TiN(111) with a mixed O/OH termination (O:OH = 2:1) filling all sites of the next N layer, C atom (in C5H9N2, which has no bond to the surface; bonded to H, C and N; one of 2 alike) of reacted 1,3-dimethylimidazol-2-ylidene (turned into C5H9N2 (with H from the slab, with no bond to the surface)), adsorption density 1.08 nm⁻² by r2SCAN ΔSCF on r2SCAN+rVV10 geometries (remark: not checked against measurements; an idealized termination; other products may be lower; the hole is probably overscreened in this small cell; a charge-transfer final state, so the main line may lie higher) -> core-level C 1s binding-energy shift (relative to C bonded to H, C and N in gaseous IMe, after adding the adsorbate-free surface's work function) -0.78 eV, final-state (screening) part of the C 1s shift (relative to C bonded to H, C and N in gaseous IMe, after adding the adsorbate-free surface's work function) -2.79 eV